DFT results

Task: estimate the PBE0-D3(BJ) result for the gas-phase reaction Zr(iBu)Cl3 → ZrHCl3 + Me2C=CH2 (remark: not checked against measurements; the saddle lies below the separated products).
Answer: activation enthalpy at 298 K (one step) 98.3 kJ/mol and activation entropy at 298 K and 1 bar (one step) -7 J/(mol K)

Q: What does transition-state theory with Eckart tunneling on PBE0-D3(BJ)//ωB97X-D3(BJ) give for the gas-phase abstraction reaction of H atoms with IrCl3 to give IrCl2 and HCl (remark: not checked against measurements; in ωB97M-V at 300 °C it's limited by collisions, so only an upper bound; overstated, as the saddle lies below the reactants; strong spin-orbit coupling is left out)?
A: The log10 of the rate constant in cm³ molecule⁻¹ s⁻¹ (100 °C, high-pressure limit) is -8.7, the log10 of the rate constant in cm³ molecule⁻¹ s⁻¹ (200 °C, high-pressure limit) is -8.6, the log10 of the rate constant in cm³ molecule⁻¹ s⁻¹ (300 °C, high-pressure limit) is -8.6 and the log10 of the rate constant in cm³ molecule⁻¹ s⁻¹ (400 °C, high-pressure limit) is -8.5.